Computed values

Crystal; Symmetry; System; Method; Result
FeCoNi; P3m1; -; GGA-PBEsol; "a-axis lattice constant 2.460 Å; unit-cell parameter c 6.101 Å; density ρ 9.006 g/cm³; mean nearest-neighbor separation 2.460 Å; avg. distance from Fe to its 12 NNs 2.475 Å"
TiHfCN; R-3m; B substituting for C, 12.5% B; GGA-PBEsol; "a-axis lattice constant 3.137 Å; unit-cell parameter c 30.51 Å; avg. dopant–NN distance (6 neighbors) 2.240 Å; change in average atomic volume 0.673 %"
zinc-blende AlP; -; zinc atom occupying an aluminum lattice site, 1 of 16 replaced; GGA-PBEsol; "a-axis lattice constant 5.466 Å; avg. dopant–NN distance (4 neighbors) 2.353 Å; change in average atomic volume -0.268 %"
ordered W₀.₅Mo₀.₅N; Pmc2₁; antimony atom occupying a molybdenum lattice site, 1 of 8 replaced; r²SCAN; "a-axis lattice constant 2.865 Å; lattice parameter b 5.056 Å; unit-cell parameter c 5.735 Å; avg. dopant–NN distance (6 neighbors) 2.370 Å; change in average atomic volume 2.664 %"
CuAu-ordered Ga₀.₅Al₀.₅As; P-4m2; -; GGA-PBE; "a-axis lattice constant 4.061 Å; unit-cell parameter c 5.736 Å; density ρ 4.328 g/cm³; mean nearest-neighbor separation 2.483 Å; avg. distance from As to its 4 NNs 2.486 Å"
Sc5AlN6; P2/m; -; GGA-PBEsol; "a-axis lattice constant 5.414 Å; lattice parameter b 3.120 Å; unit-cell parameter c 7.637 Å"
Cs2AgCuO2; C2/m; -; GGA-PBE; "a-axis lattice constant 11.08 Å; lattice parameter b 5.891 Å; unit-cell parameter c 5.401 Å; density ρ 4.420 g/cm³; mean nearest-neighbor separation 2.274 Å; lattice parameter β (conventional cell) 90.17 deg"
CsO₂; I4/mmm; nitrogen atom occupying an oxygen lattice site, doped at 1 in 16, biaxially strained by -2% in the (001) plane; GGA-PBEsol; "a-axis lattice constant 4.237 Å; unit-cell parameter c 7.227 Å; ⟨dNN⟩ at the dopant site 1.184 Å; change in average atomic volume 0.935 %"
InYN₂; P4/mmm; zirconium atom occupying an indium lattice site, 1 of 8 replaced; GGA-PBE; "a-axis lattice constant 3.417 Å; unit-cell parameter c 4.829 Å; avg. dopant–NN distance (6 neighbors) 2.280 Å; change in average atomic volume 0.388 %"
Ga₄In₂P₅As; Pm; -; GGA-PBEsol; "a-axis lattice constant 6.894 Å; lattice parameter b 3.964 Å; unit-cell parameter c 9.738 Å"
NiCoLa₂; R3m; -; GGA-PBE; "a-axis lattice constant 4.036 Å; unit-cell parameter c 22.11 Å; density ρ 6.315 g/cm³; mean nearest-neighbor separation 2.666 Å; minimum atomic pair distance r_min 2.330 Å"
Si5C3; P-43m; -; GGA-PBE; "a-axis lattice constant 4.671 Å; density ρ 2.875 g/cm³; mean nearest-neighbor separation 2.000 Å; avg. distance from Si to its 4 NNs 2.061 Å"